Calculated properties

DFT (PBE) gives trigonal CdHgSTe [P3m1] (remark: doubtful) an elastic constant C44 of 11.42 GPa, a Poisson's ratio (Hill average) of 0.365, a longitudinal speed of sound in a polycrystal of 3.003 km/s, a transverse speed of sound in a polycrystal of 1.385 km/s and an elastic Debye temperature of 147.3 K.
B3PW91 gives Hg4SSeTe2 [Pm] (remark: doubtful: the k-mesh, or the interpolation on it, may be too coarse) a computed smallest direct gap of 0.527 eV.
MACE-MPA-0 (machine-learned potential) gives tetragonal CsInHf2O6 [P4/mmm] (remark: without LO-TO splitting) a highest zone-center phonon frequency of 719 cm⁻¹.
DFT (PBEsol) predicts that rhombohedral Ge3Si3N8 [R3] (uniaxial strain ε = -3.6% along [0001]) (remark: doubtful) has a hole mass (harmonic mean over directions) of 1.262 m_e and an energy relative to the unstrained cell of 18.70 meV/atom.